Ni-substituted polar orthorhombic HfO2 with Ni on 3.12% of cation sites and 1.56% of the O sites vacant to compensate it, no applied stress, one SQS realization with cell contents Hf31NiO63; r2SCAN+rVV10; effective coordination number of Ni 4.8; mean bond length of Ni 2.037 Å; effective coordination number of Hf 6.7; mean bond length of Hf 2.127 Å; effective coordination number of O 3.4; mean bond length of O 2.124 Å